Simulation summary

formula, method, remark, result
F-43m BeTe(110) on Fd-3m Si(110), r2SCAN+rVV10, this method missed its lab check, conduction offset (film less substrate) 0.98 eV
film of LaRh3 on Si (100), r2SCAN with HSE06 band edges, this method failed its lab check, electron barrier 0.57 eV; hole barrier 0.55 eV